Simulation summary

Q: What does transition-state theory on rev-vdW-DF2//r2SCAN+rVV10 give for the reaction O-H* + Ru(tmm)(CO)3 → O-Ru(CO)3(tmm·H)* (Ru(tmm)(CO)3 = tricarbonyl(trimethylenemethane)ruthenium) at a full inhibitor layer of (dimethylamino)trimethylsilane (bound by SiMe3(NMe2) + H* → SiC3H9* + C2H7N; 2.7 per nm²) on model native oxide of Mo: a-MoO3, 4.1 OH nm⁻² (1.46 nm² periodic slab, gas held at 10 Pa) (remark: not checked against measurements; a higher saddle may lie on the way; a surface atom is drawn up, over an unknown barrier; an unconfirmed saddle; one patch of a glass that a learned potential made; the product can fall back, so it assumes a further step that takes 1 s; with estimated vibrations)?
A: The lg(r_net / s⁻¹) per site, competing pathways excluded, T = 150 °C is -17.1, the lg(r_net / s⁻¹) per site, competing pathways excluded, T = 250 °C is -16.4 and the lg(r_net / s⁻¹) per site, competing pathways excluded, T = 350 °C is -15.9.

Task: estimate the transition-state theory on r2SCAN+rVV10 result for the reaction CF3C2H4SH → C3H4F3S* + H* (by S-H scission) on amorphous HfO2 with 6.7 OH/nm² (1.19 nm² periodic slab, gas held at 10 Pa) (remark: this method missed its lab check on sticking probabilities; one patch of a glass that a learned potential made; the product can fall back, so it assumes a further step that takes 1 s; the product is barely a minimum; with estimated vibrations).
Answer: lg(r_net / s⁻¹) per site, competing pathways excluded, T = 150 °C -1.3, lg(r_net / s⁻¹) per site, competing pathways excluded, T = 250 °C -3.8, lg(r_net / s⁻¹) per site, competing pathways excluded, T = 350 °C -5.4 and lg(r_net / s⁻¹) per site, competing pathways excluded, T = 450 °C -6.6

Task: estimate the transition-state theory on optB88-vdW//r2SCAN+rVV10 result for the reaction MoO2Cl2 → MoO2Cl* + Cl* at a full inhibitor layer of ethanol (bound by EtOH → C2H5O* + ½ H2; 4.7 per nm²), less one molecule per cell, on Cu (111), bare (1.48 nm² periodic slab, gas held at 10 Pa) (remark: not checked against measurements; the inhibitors move aside, over an unknown barrier; the product can fall back, so it assumes a further step that takes 1 s; with estimated vibrations).
Answer: lg(r_net / s⁻¹) per site, competing pathways excluded, T = 250 °C -0.4, lg(r_net / s⁻¹) per site, competing pathways excluded, T = 400 °C -3.1 and lg(r_net / s⁻¹) per site, competing pathways excluded, T = 550 °C -4.8

Task: estimate the transition-state theory on rev-vdW-DF2//r2SCAN+rVV10 result for the reaction O-[C4H12NSi]* + Hf(NMe2)4 → O-Hf(NMe2)3* + [C4H12NSi]NMe2 (Hf(NMe2)4 = tetrakis(dimethylamido)hafnium) at a full inhibitor layer of bis(dimethylamino)dimethylsilane (bound by SiMe2(NMe2)2 + H* → SiC4H12N* + C2H7N; 2.0 per nm²), less one molecule per cell, on beta-Si3N4 (0001) with 6.0 OH and 6.0 NH groups per nm² (1.50 nm² periodic slab, gas held at 10 Pa) (remark: not checked against measurements; a structure isn't fully relaxed; an upper limit; from a constrained structure, not a true saddle; the final products' energy is unknown; the slab has a lower form; the true top may be higher; with estimated vibrations).
Answer: lg(r_net / s⁻¹) per site, competing pathways excluded, T = 150 °C -15.5, lg(r_net / s⁻¹) per site, competing pathways excluded, T = 250 °C -13.3 and lg(r_net / s⁻¹) per site, competing pathways excluded, T = 350 °C -11.8

Task: estimate the transition-state theory on optB88-vdW//r2SCAN+rVV10 result for the reaction [C3H7O]* + Ru(EtCp)2 → EtCp* + [C3H7O]Ru(EtCp) (Ru(EtCp)2 = bis(ethylcyclopentadienyl)ruthenium) at a full inhibitor layer of isopropanol (bound by iPrOH → C3H7O* + ½ H2; 5.0 per nm²), less one molecule per cell, on bare TiN(100) slab (1.78 nm² periodic slab, gas held at 10 Pa) (remark: not checked against measurements; from a constrained structure, not a true saddle; the final products' energy is unknown; with estimated vibrations).
Answer: lg(r_net / s⁻¹) per site, competing pathways excluded, T = 150 °C -59.6, lg(r_net / s⁻¹) per site, competing pathways excluded, T = 250 °C -48.4 and lg(r_net / s⁻¹) per site, competing pathways excluded, T = 350 °C -40.8

Q: What does transition-state theory on r2SCAN+rVV10 give for the reaction O-H* + Si2Cl6 → O-Si(SiCl3)Cl2* + HCl on amorphous SiO2 with 4.1 OH/nm² (1.45 nm² periodic slab, gas held at 10 Pa) (remark: this method missed its lab check on sticking probabilities; one patch of a glass that a learned potential made; the saddle may be that of another motion; the slab has a lower form)?
A: The lg(r_net / s⁻¹) per site, competing pathways excluded, T = 150 °C is -2.6, the lg(r_net / s⁻¹) per site, competing pathways excluded, T = 250 °C is -2.5, the lg(r_net / s⁻¹) per site, competing pathways excluded, T = 350 °C is -2.3 and the lg(r_net / s⁻¹) per site, competing pathways excluded, T = 450 °C is -2.2.

Task: estimate the transition-state theory on optB88-vdW//r2SCAN+rVV10 result for the reaction Mo(MeCp)(CO)2(NO) → Mo(MeCp)(CO)(NO)* + CO* (Mo(MeCp)(CO)2(NO) = dicarbonyl(methylcyclopentadienyl)(nitrosyl)molybdenum) at a full inhibitor layer of butanethiol (bound by BuSH → C4H9* + S* + ½ H2; 2.7 per nm²) on W (110), bare (1.48 nm² periodic slab, gas held at 10 Pa) (remark: not checked against measurements; from a constrained structure, not a true saddle; other bonds change too; the inhibitors move aside, over an unknown barrier; the top may be a constrained point on the way into the layer; with estimated vibrations).
Answer: lg(r_net / s⁻¹) per site, competing pathways excluded, T = 150 °C -6.8, lg(r_net / s⁻¹) per site, competing pathways excluded, T = 250 °C -6.4 and lg(r_net / s⁻¹) per site, competing pathways excluded, T = 350 °C -6.1

Q: What does transition-state theory on rev-vdW-DF2//r2SCAN+rVV10 give for the reaction [C4H9S]* + HfCl4 → Cl* + [C4H9S]HfCl3 at a full inhibitor layer of butanethiol (bound by BuSH → C4H9S* + ½ H2; 5.7 per nm²), less one molecule per cell, on Ru (0001), bare (1.57 nm² periodic slab, gas held at 10 Pa) (remark: not checked against measurements; from a constrained structure, not a true saddle; the separated products may be too high; the top may be a constrained point on the way into the layer; with estimated vibrations)?
A: The lg(r_net / s⁻¹) per site, competing pathways excluded, T = 150 °C is -13.0, the lg(r_net / s⁻¹) per site, competing pathways excluded, T = 250 °C is -10.4 and the lg(r_net / s⁻¹) per site, competing pathways excluded, T = 350 °C is -8.7.

Task: estimate the transition-state theory on ωB97M-V//r2SCAN+rVV10 result for the reaction O-H* + MoO2Cl2 → O-MoO2Cl* + HCl at a full inhibitor layer of isopropanol (bound by iPrOH + OH* → C3H7O* + H2O; 3.6 per nm²) on amorphous Al2O3 with 7.2 OH per nm² (1.11 nm² cell, gas at 10 Pa) (remark: not checked against measurements; one patch of a glass that a learned potential made; the slab has a lower form; with estimated vibrations).
Answer: lg(r_net / s⁻¹) per site, competing pathways excluded, T = 250 °C -1.5, lg(r_net / s⁻¹) per site, competing pathways excluded, T = 400 °C -1.5 and lg(r_net / s⁻¹) per site, competing pathways excluded, T = 550 °C -1.4

Q: What does transition-state theory on ωB97M-V//r2SCAN+rVV10 give for the reaction Si2H6 → SiH2(SiH3)* + H* (opening one of the surface's Si-Si bonds) on hydrogen-terminated silicon (110) surface with one H atom on each topmost Si (1.25 nm² periodic slab, gas held at 10 Pa) (remark: r2SCAN+rVV10 missed its lab check on sticking probabilities; the product can fall back, so it assumes a further step that takes 1 s; with estimated vibrations)?
A: The lg(r_net / s⁻¹) per site, competing pathways excluded, T = 150 °C is -30.0, the lg(r_net / s⁻¹) per site, competing pathways excluded, T = 250 °C is -24.0, the lg(r_net / s⁻¹) per site, competing pathways excluded, T = 350 °C is -20.0 and the lg(r_net / s⁻¹) per site, competing pathways excluded, T = 450 °C is -17.4.

Task: estimate the transition-state theory on optB88-vdW//r2SCAN+rVV10 result for the reaction MoCp2H2 → MoH(C5H5)2* + H* (MoCp2H2 = bis(cyclopentadienyl)dihydridomolybdenum) at a full inhibitor layer of acetic acid (bound by AcOH → C2H3O* + O* + ½ H2; 3.9 per nm²), less one molecule per cell, on Mo (110), bare (1.54 nm² periodic slab, gas held at 10 Pa) (remark: not checked against measurements; a higher saddle may lie on the way; an unconfirmed saddle; assumes that the H is carried off; the inhibitors move aside, over an unknown barrier; with estimated vibrations).
Answer: lg(r_net / s⁻¹) per site, competing pathways excluded, T = 150 °C 2.2, lg(r_net / s⁻¹) per site, competing pathways excluded, T = 250 °C 3.4 and lg(r_net / s⁻¹) per site, competing pathways excluded, T = 350 °C 2.7

Task: estimate the transition-state theory on rev-vdW-DF2//r2SCAN+rVV10 result for the reaction HfCpCl3 → HfCl3* + C5H5* (HfCpCl3 = trichloro(cyclopentadienyl)hafnium) on Pt (111), bare (1.07 nm² periodic slab, gas held at 10 Pa) (remark: this method missed its lab check on sticking probabilities; a lower path may exist; its electronic state is in doubt; the saddle covers only part of the step; with estimated vibrations).
Answer: lg(r_net / s⁻¹) per site, competing pathways excluded, T = 150 °C 4.1, lg(r_net / s⁻¹) per site, competing pathways excluded, T = 250 °C 4.0, lg(r_net / s⁻¹) per site, competing pathways excluded, T = 350 °C 3.7 and lg(r_net / s⁻¹) per site, competing pathways excluded, T = 450 °C 3.1